{"formula": "Cl2KMg2P", "sg": "P-3m1", "xc": "r2SCAN+rVV10", "ρ [g/cm3]": 2.04, "formation energy with respect to competing phases [meV/atom]": 66, "atomisation energy per atom [eV per atom]": 3.40}
{"formula": "Ac2CuO4", "sg": "I4/mmm", "case": "double counting: following, kelvin: 600", "xc": "PBEsol+DMFT at 600 K, paramagnetic", "long-lived local magnetic moment (DMFT) [Bohr magnetons]": 0.8, "largest unscreened (instantaneous) local moment along one axis within DMFT [Bohr magnetons]": 0.93}
{"formula": "WCl4 (tungsten tetrachloride)", "sg": "C2", "xc": "r2SCAN+U+rVV10", "volume per atom [Å³ per atom]": 24}
{"formula": "KIrF6 (potassium hexafluoroiridate(V))", "sg": "R-3", "xc": "DFT-r2SCAN", "calculated band gap Eg [eV]": 0.5}
{"formula": "MnPO4 (manganic phosphate)", "sg": "P2_1/c", "xc": "r2SCAN+U+rVV10", "net magnetization [μ_B/atom]": 0.7}
{"formula": "Cs2C7N10", "sg": "P1", "xc": "DFT-HSE06", "calculated minimum vertical gap between the valence and conduction bands [eV]": 3.35}
{"formula": "AgLaMg", "sg": "P-62m", "xc": "DFT-r2SCAN", "shear elastic modulus [GPa]": 13, "Young modulus [GPa]": 37}
{"formula": "BaYFe4O7", "sg": "P21", "xc": "r2SCAN+U", "net magnetization [μ_B/atom]": 0.1}
{"formula": "O5Rb2V2", "sg": "C2/m", "xc": "r2SCAN+rVV10", "formation energy per atom [eV per atom]": -2.5}
{"formula": "LiRe2O6", "sg": "P42/mnm", "xc": "DFT-r2SCAN", "ρ [g/cm3]": 8.68, "formation energy with respect to competing phases [meV/atom]": 97, "atomisation energy per atom [eV per atom]": 5.53, "D(EF) [per eV per atom]": 0.36}
{"formula": "FePS", "sg": "Fdd2", "xc": "DFT-HSE06", "calculated minimum vertical gap between the valence and conduction bands [eV]": 2.14}
{"formula": "Al2TiZr", "sg": "P4/mmm", "xc": "DFT-r2SCAN", "ρ [g/cm3]": 4.51, "formation energy with respect to competing phases [meV/atom]": 30, "atomisation energy per atom [eV per atom]": 4.85, "D(EF) [per eV per atom]": 0.48}